At the RPBE//rev-vdW-DF2 level, Al(C2H5)2* + CuCl* → Al(C2H5)2Cl* + Cu* over the Al/Cu-terminated (101) face of theta-CuAl2 (remark: this method puts whole depositions too far uphill) shows a ΔE of reaction with adsorbates at infinite separation of -0.25 eV.
According to rev-vdW-DF2, the AlHI* → AlI* + H* step on a η2-CuAl(001) slab with Al/Cu termination, Miller indices referred to axes b < c < a (remark: this method puts whole depositions too far uphill) has a ΔE of reaction with adsorbates at infinite separation of 0.15 eV.
According to HSE06-D3(BJ)//r2SCAN+rVV10, the reaction NH* → N* + H* (decomposition of an adsorbed fragment; the group's H moves to a surface Ge atom that is bonded to its site) bridging neighbouring atoms of two dimers in one row (Ge and Ge) on otherwise clean Ge(001)-(2×1) surface (in-plane supercell area 2.56 nm²) (remark: not checked against measurements; the surface rearranged as it relaxed) has an energy of the products relative to the reactants of 1.14 eV.
According to optB88-vdW//rev-vdW-DF2, the reaction SiH2SiH2* → 2 SiH2* on Si-terminated ZrSi2(021) (axes c < a < b) (remark: not checked against measurements) has a ΔE of reaction with adsorbates at infinite separation of 0.37 eV.
According to RPBE//rev-vdW-DF2, the formation of CH3* and OH* from CH3OH* on molybdenum (110) precovered with N(CH3)2 at an areal density of 4.5 × 10¹⁴ cm⁻² (slab cell with a surface area of 1.12 nm²) (remark: not checked against measurements; the layer rearranges into a higher form than its reference, and a lower one may exist) has a ΔE of reaction with adsorbates at infinite separation of -0.70 eV.
According to optB88-vdW//rev-vdW-DF2, the dissociation of adsorbed SiH2I2 into adsorbed SiH2I and I on the Cl-covered, Si-terminated CoSi2(111) surface (9.0 Cl nm⁻²) (slab cell with a surface area of 1.12 nm²) (remark: not checked against measurements; the surface itself rearranges; the layer rearranges into a higher form than its reference, and a lower one may exist; may include a further rebuilding of the surface) has a ΔE of reaction with adsorbates at infinite separation of 1.42 eV.
According to optB88-vdW//rev-vdW-DF2, the reaction Al(CH3)3* → Al(CH3)2* + CH3* on Al-terminated Ni2Al3(10-11) (remark: this method puts whole depositions too far uphill) has a ΔE of reaction with adsorbates at infinite separation of -0.58 eV.
According to rev-vdW-DF2, SiF_ads → F_ads + Si_ads on the (100) surface of rhodium (remark: not checked against measurements) has a ΔE of reaction with adsorbates at infinite separation of 1.43 eV.